Computed values

With DFT-PBEsol, we obtain for the (001) surface plane of monoclinic CsTiTe2 (C2/c) (5.9 Å film) a surface energy of 0.55 J/m².
Calculations on the (100) surface plane of orthorhombic Cd5S3SeTe (Imm2) (8.5 Å film) with r2SCAN+SOC (remark: doubtful: it includes the strain energy of another functional's geometry) yield a surface energy of 0.36 J/m².
Calculations on the (001) surface plane of monoclinic Mg5Ga2 (C2/c) (11.3 Å film) with DFT-PBEsol yield a density of states within about 0.2 eV of the Fermi level of 0.410 states/eV per atom.
Calculations on the (010) surface plane of orthorhombic In2CrTeO8 (Cmmm) (6.9 Å film) with DFT-r2SCAN yield a mean distance to the nearest neighbour of 1.955 Å, a distance between the film's outermost nuclei of 6.173 Å and a shortest distance between two atoms of 1.881 Å.